Li2HOCl in P4mm / rVV10 / average electron effective mass 0.50 m_e
Al2Se5 (aluminum selenide) in C2/m / SCAN+rVV10 / average electron effective mass 0.29 m_e
MgZn7S4O4 in Cm / mTASK / average electron effective mass 0.25 m_e
RbB3S5 in P1 / r²SCAN+SOC / average electron effective mass 1.09 m_e
Sn2HfO4 (tin hafnium oxide) in P42/mbc / hybrid DFT (HSE06) / average electron effective mass 0.46 m_e
GeSSe in I212121 / DFT-PBEsol / average electron effective mass 0.50 m_e
MgCdPt2O6 (magnesium cadmium platinum oxide) in R3 / DFT (r2SCAN) / average electron effective mass 1.27 m_e
Cd2HgZn3Se6 (cadmium mercury zinc selenide) in P3m1 / vdW-DF-C09 / average electron effective mass 0.05 m_e
BiInF4 (bismuth indium fluoride) in C2/c / HSE03+SOC (remark: doubtful) / average electron effective mass 0.66 m_e
LuTaO4 in Cmc21 / hybrid DFT (HSE06) / average electron effective mass 1.57 m_e
Sr2CdPSb in Cmc21 / DFT (r2SCAN) / average electron effective mass 0.17 m_e
BaHfAs2O8 in P-3 / MS0 / average electron effective mass 0.50 m_e
Ga5P4Sb in R3m / mBEEF (remark: doubtful: the gap is so narrow that the bands may be inverted) / average electron effective mass 0.15 m_e
As2S2Se in R-3m / r²SCAN+rVV10+SOC / average electron effective mass 0.21 m_e
PdPbF6 in R-3 / optB88-vdW / average electron effective mass 1.53 m_e
MgAsO3 in R-3 / r²SCAN+D4 / average electron effective mass 0.69 m_e
Ca2Cu4SeS3 in Cm / r²SCAN+rVV10 / average electron effective mass 0.21 m_e
Mg4InGaAs2N8 in Pm / mBEEF / average electron effective mass 0.23 m_e
rubidium dibromoiodide in P63/mmc / DFT-PBEsol / average electron effective mass 0.81 m_e
Ca2CdTe3 (calcium cadmium telluride) in P-3m1 / SCAN+rVV10 / average electron effective mass 0.37 m_e
Li3Lu2ScPt3Sn3 in Imm2 / DFT-PBEsol (remark: doubtful) / average electron effective mass 1.28 m_e
WVTe4 (tungsten vanadium telluride) in P-6m2 / hybrid DFT (HSE06) / average electron effective mass 1.52 m_e
Li2Ba2ZrSe4S in Cm / DFT (r2SCAN) / average electron effective mass 0.56 m_e
Cu2MgSiSeSTe2 in Cm / MS2 / average electron effective mass 0.21 m_e
Sr4As2HBr in R-3m / hybrid DFT (HSE06) / average electron effective mass 0.64 m_e
InGa2B2P5 in R3m / SCAN+rVV10 / average electron effective mass 0.32 m_e
BeZnSi2Sb4 in I-4 / AK13 / average electron effective mass 0.27 m_e
NaLi2F3 (sodium lithium fluoride) in Immm / r²SCAN+SOC / average electron effective mass 0.68 m_e
SrSnSb2O8 in C2/m / DFT (r2SCAN) / average electron effective mass 0.38 m_e
Li2HgPbO4 (lithium mercury lead oxide) in I-42m / TASK / average electron effective mass 0.30 m_e
Sr3OS2 in P-3m1 / DFT (r2SCAN) / average electron effective mass 0.45 m_e
CaCdSn3O8 (calcium cadmium tin oxide) in Cm / DFT (r2SCAN) / average electron effective mass 0.30 m_e